DFT results

| Formula | System | Theory | Remark | Result |
|---|---|---|---|---|
| Si(110):H (1 H per top Si) | etch step (*Si)(*SiH)SiF2 + H2O(g) → (*SiH)SiF2(OH) + *SiH (H2O breaking the Si-Si back bond; once the site has reacted with 1 HF), 1.25 nm² supercell | transition-state theory on rev-vdW-DF2//r2SCAN+rVV10 | r2SCAN+rVV10 missed its lab check on barriers; a higher saddle may lie on the way | log10 of the forward rate per vacant site (s⁻¹) from the gas at a reactant partial pressure of 1 Torr and 25 °C -9.0; log10 of the forward rate per vacant site (s⁻¹) from the gas at a reactant partial pressure of 1 Torr and 250 °C -4.3; log10 of the forward rate per vacant site (s⁻¹) from the gas at a reactant partial pressure of 1 Torr and 600 °C -1.7; log base 10 of the per-second reaction rate constant of the adsorbed species at 25 °C -3.0; log base 10 of the per-second reaction rate constant of the adsorbed species at 250 °C 2.8 |
| clean MgO(100) surface | etch step CH3F(g) → CH3 (on 1 O) + F (on 1 Mg) (CH3F breaking its C-F bond), 1.41 nm² supercell | transition-state theory on rev-vdW-DF2//r2SCAN+rVV10 | not checked against measurements | log10 of the forward rate per vacant site (s⁻¹) from the gas at a reactant partial pressure of 1 Torr and 25 °C -27.2; log10 of the forward rate per vacant site (s⁻¹) from the gas at a reactant partial pressure of 1 Torr and 250 °C -14.4; log10 of the forward rate per vacant site (s⁻¹) from the gas at a reactant partial pressure of 1 Torr and 600 °C -7.4; log base 10 of the per-second reaction rate constant of the adsorbed species at 25 °C -22.1; log base 10 of the per-second reaction rate constant of the adsorbed species at 250 °C -7.5; log base 10 of the per-second reaction rate constant of the adsorbed species at 600 °C 0.3 |
| H-covered AlN(000-1) | reaction SiH4(g) + H* → SiH3* + H2(g) (exchange with a surface group; the molecule's H atom bonds to the surface group's H atom, and the rest of the molecule stays on the surface) at a surface N atom, H on three top atoms in four, 1.00 nm² cell | transition-state theory on rev-vdW-DF2//r2SCAN+rVV10 | not checked against measurements | log10 of the rate in s⁻¹ per unoccupied site for gas-phase reactant at 1 Torr crossing the barrier at 1100 °C 1.0; log10 of the rate in s⁻¹ per unoccupied site for gas-phase reactant at 1 Torr crossing the barrier at 1350 °C 1.3; log10 of the rate in s⁻¹ per unoccupied site for gas-phase reactant at 1 Torr crossing the barrier at 1600 °C 1.6 |
| CoSi2(111) (clean, Si-Co-Si termination) | etch step HF(g) → F (on 1 Si) + H (on 1 Co and 1 Si) (HF breaking its H-F bond), surface unit cell of 1.10 nm² | transition-state theory on rev-vdW-DF2//r2SCAN+rVV10 | not checked against measurements | base-10 logarithm of the forward rate per unoccupied site in s⁻¹, from the gas at 1 Torr, 25 °C 2.5; base-10 logarithm of the forward rate per unoccupied site in s⁻¹, from the gas at 1 Torr, 250 °C 2.7; base-10 logarithm of the forward rate per unoccupied site in s⁻¹, from the gas at 1 Torr, 600 °C 3.0; log10 of the kinetic constant in s⁻¹ for the adsorbed molecule passing over the barrier at 25 °C 7.8; log10 of the kinetic constant in s⁻¹ for the adsorbed molecule passing over the barrier at 250 °C 9.4 |
| otherwise H-terminated 4H-SiC(000-1) with bilayer steps | reaction SiCl2(g) + CH3* → CH2(SiHCl2)* (insertion in a surface bond) at a surface Si atom at a step's edge, neighbouring Si site occupied by H, cell area 2.62 nm² | transition-state theory on r2SCAN+rVV10 | not checked against measurements | log10 of the rate in s⁻¹ per unoccupied site for gas-phase reactant at 1 Torr crossing the barrier at 1100 °C -3.3; log10 of the rate in s⁻¹ per unoccupied site for gas-phase reactant at 1 Torr crossing the barrier at 1350 °C -2.4; log10 of the rate in s⁻¹ per unoccupied site for gas-phase reactant at 1 Torr crossing the barrier at 1600 °C -1.8; log10[k(1100 °C)/s⁻¹], starting from the adsorbed state 5.4; log10[k(1350 °C)/s⁻¹], starting from the adsorbed state 6.5; log10[k(1600 °C)/s⁻¹], starting from the adsorbed state 7.3 |
| β-Si3N4(0001) with 6.0 NH2 and 6.0 NH per nm² | reaction N-TaCl4* + NH3 → N-TaCl3(NH2)* + HCl (co-reactant's ligand exchange; following N-H* + TaCl5 → N-TaCl4* + HCl; the grafted Ta is bonded to one N of the surface; one surface proton has also moved), 1.50 nm² cell | transition-state theory on ωB97M-V//r2SCAN+rVV10 | r2SCAN+rVV10 missed its lab check on barriers; the products lie above the transition state; the saddle may be that of another motion | log10 of the rate in s⁻¹ per unoccupied site for gas-phase reactant at 1 Torr crossing the barrier at 200 °C -2.6; log10 of the rate in s⁻¹ per unoccupied site for gas-phase reactant at 1 Torr crossing the barrier at 300 °C -1.9; log10 of the rate in s⁻¹ per unoccupied site for gas-phase reactant at 1 Torr crossing the barrier at 400 °C -1.3; log10[k(100 °C)/s⁻¹], starting from the adsorbed state -5.0; log10[k(200 °C)/s⁻¹], starting from the adsorbed state -1.5; log10[k(300 °C)/s⁻¹], starting from the adsorbed state 0.8 |
| InP(100)-(2×2), ending in P dimers with one H each | etch step *In + *PH2 + HF(g) → *In-F + PH3(g) (HF turning PH2 into PH3; once the site has reacted with 1 HF), 1.39 nm² cell | transition-state theory on RPBE//r2SCAN+rVV10 | not checked against measurements; a spin crossing wasn't calculated; the products lie above the transition state | base-10 logarithm of the forward rate per unoccupied site in s⁻¹, from the gas at 1 Torr, 25 °C -2.1; base-10 logarithm of the forward rate per unoccupied site in s⁻¹, from the gas at 1 Torr, 250 °C -0.2; base-10 logarithm of the forward rate per unoccupied site in s⁻¹, from the gas at 1 Torr, 600 °C 0.9; log10 of the kinetic constant in s⁻¹ for the adsorbed molecule passing over the barrier at 25 °C 5.1 |
| Si0.5Ge0.5(100) surface with OH on the Si atom and H on the Ge atom of every dimer, on alternating sides of the dimer row | etch step (*Ge)2(*GeH)Si(OH) + HBr(g) → (*Ge)2(*GeH)SiBr + H2O(g) (HBr replacing OH), at the Si atom initially bonded to one O (1.66 Å) and three Ge (2.39, 2.39, 2.46 Å), 1.66 Å bond cleaved, 1.22 nm² surface cell | transition-state theory on rev-vdW-DF2//r2SCAN+rVV10 | r2SCAN+rVV10 missed its lab check on barriers; one random arrangement of the alloy | log10 of the forward rate per vacant site (s⁻¹) from the gas at a reactant partial pressure of 1 Torr and 25 °C -2.0; log10 of the forward rate per vacant site (s⁻¹) from the gas at a reactant partial pressure of 1 Torr and 250 °C -0.3; log10 of the forward rate per vacant site (s⁻¹) from the gas at a reactant partial pressure of 1 Torr and 600 °C 0.7; log base 10 of the per-second reaction rate constant of the adsorbed species at 25 °C 1.4; log base 10 of the per-second reaction rate constant of the adsorbed species at 250 °C 6.1; log base 10 of the per-second reaction rate constant of the adsorbed species at 600 °C 8.5 |
| amorphous SiO2 with 4.1 OH per nm² | etch step (*O)Si(OH)3 + HCOOH(g) → *OH + Si(OCHO)(OH)3(g) (HCOOH breaking the last Si-O back bond; once the site has reacted with 2 H2O), at the Si that starts bonded to O at 1.61, O at 1.61, O at 1.63 and O at 1.65 Å, whose 1.63 Å bond breaks, 1.45 nm² cell | transition-state theory on HSE06-D3(BJ)//r2SCAN+rVV10 with a CCSD(T) cluster correction | r2SCAN+rVV10 missed its lab check on barriers; a higher saddle may lie on the way; one patch of a glass that a learned potential made; one site of one small amorphous model; the products lie above the transition state; the surface is metastable, as it has a lower form | log10 of the forward rate per vacant site (s⁻¹) from the gas at a reactant partial pressure of 1 Torr and 250 °C -10.1; log10 of the forward rate per vacant site (s⁻¹) from the gas at a reactant partial pressure of 1 Torr and 600 °C -6.1; log base 10 of the per-second reaction rate constant of the adsorbed species at 25 °C -19.7; log base 10 of the per-second reaction rate constant of the adsorbed species at 250 °C -6.3; log base 10 of the per-second reaction rate constant of the adsorbed species at 600 °C 0.9 |
| bare wurtzite ZnO(10-10) | ligand transfer O* + CCl4 → O-CCl3* + Cl*, which hands Cl to a top Zn atom (originally bonded to 3 O), 1.34 nm² cell | transition-state theory on HSE06-D3(BJ)//r2SCAN+rVV10 | not checked against measurements | base-10 logarithm of the forward rate per unoccupied site in s⁻¹, from the gas at 1 Torr, 150 °C -2.6; base-10 logarithm of the forward rate per unoccupied site in s⁻¹, from the gas at 1 Torr, 250 °C -1.7; base-10 logarithm of the forward rate per unoccupied site in s⁻¹, from the gas at 1 Torr, 350 °C -1.0; log10 of the kinetic constant in s⁻¹ for the adsorbed molecule passing over the barrier at 150 °C -0.2; log10 of the kinetic constant in s⁻¹ for the adsorbed molecule passing over the barrier at 250 °C 2.3; log10 of the kinetic constant in s⁻¹ for the adsorbed molecule passing over the barrier at 350 °C 4.0 |
| otherwise H-covered Ge(001) with a (2×1) reconstruction | reaction Ge2H6(g) → GeH3* + GeH3* (dissociative adsorption) at the two atoms of one dimer (bare Ge and bare Ge), surface cell area 2.56 nm² | transition-state theory on rev-vdW-DF2//r2SCAN+rVV10 | r2SCAN+rVV10 missed its lab check on barriers | log10 of the rate in s⁻¹ per unoccupied site for gas-phase reactant at 1 Torr crossing the barrier at 300 °C -2.3; log10 of the rate in s⁻¹ per unoccupied site for gas-phase reactant at 1 Torr crossing the barrier at 400 °C -1.7; log10 of the rate in s⁻¹ per unoccupied site for gas-phase reactant at 1 Torr crossing the barrier at 500 °C -1.2; log10[k(300 °C)/s⁻¹], starting from the adsorbed state 4.9; log10[k(400 °C)/s⁻¹], starting from the adsorbed state 6.1; log10[k(500 °C)/s⁻¹], starting from the adsorbed state 6.9 |
| α-AlF3(01-12) (CN = 5 site) | ligand transfer F* + BCl3 → Cl* + BFCl2, which hands Cl to a top Al atom (originally bonded to 5 F), surface unit cell of 1.92 nm² | transition-state theory on RPBE//r2SCAN+rVV10 | r2SCAN+rVV10 missed its lab check on barriers; a lower path may exist; the products lie above the transition state; the saddle may be that of another motion | base-10 logarithm of the forward rate per unoccupied site in s⁻¹, from the gas at 1 Torr, 150 °C -7.4; base-10 logarithm of the forward rate per unoccupied site in s⁻¹, from the gas at 1 Torr, 250 °C -5.8; base-10 logarithm of the forward rate per unoccupied site in s⁻¹, from the gas at 1 Torr, 350 °C -4.8 |